Crystal  Symmetry  Case  Theory  Remark  Result
K2ZnSe2  Ibam  -  r2SCAN  -  atomic volume 29.4 A^3/atom
Rh5TlAl4  P4/mmm  -  r2SCAN  -  atomic volume 14.1 A^3/atom
Sr3Fe2O4F2  I4/mmm  -  r2SCAN  -  single-crystal elastic constant C13 51.67 GPa; single-crystal elastic constant C33 157.9 GPa; single-crystal elastic constant C44 20.59 GPa; maximum site-projected spin moment 3.402 μ_B; VRH Poisson's ratio 0.320; aggregate compressional wave velocity VP 5.445 km s⁻¹
Rb2AsGeH  P2_1/m  -  PBEsol  -  bulk modulus K 21 GPa
Ta2WPtSe8  P-6m2  -  vdW-DF3-opt1  doubtful: it includes the strain energy of another functional's geometry  E_f -0.52 eV atom⁻¹
IrNi3SiGe  P-6m2  -  HSE06  doubtful: it includes the strain energy of another functional's geometry  E_f -0.34 eV atom⁻¹
BaFePtP2  F222  -  PBEsol  -  maximum distance from Ba to its first-shell neighbors 4.296 Å
Ti2PSn  P6_3/mmc  -  PBEsol  -  E_f -0.87 eV atom⁻¹
Mg3ZnSn2Si2O12  P1  -  PBEsol  -  atomic volume 11.2 A^3/atom
Ni2CuAl  P4/mmm  -  r2SCAN  without LO-TO splitting  highest optical phonon frequency at Γ 331 cm^-1
NaPdAu3C6N6  P312  at 4 GPa  PBEsol  -  atomic volume 14.5 A^3/atom
La2Pd4Al3Si  P-4m2  -  PET-OMat-S (machine-learned potential)  -  atomic volume 19.6 A^3/atom
In3Te4  R-3m  -1.6% uniaxial strain along [1-100]  r²SCAN+D3(BJ)  -  electronic density of states near the Fermi level (within about 0.2 eV) 0.192 states/eV per atom; strain-induced change in total energy 1.554 meV per atom; tension-positive uniaxial stress -1.024 GPa
Sn2HfSiO6  R3  -  HSE12  -  computed band-gap energy 3.03 eV
TiFe2Ge  Fm-3m  on the lattice of HfFe2Ge  LDA  doubtful: differences from other cells or methods may come from unequal k-meshes, smearings or other settings  bulk modulus K 157 GPa
MgZn5SeTe5  P3m1  -  r2SCAN  -  E_f -0.71 eV atom⁻¹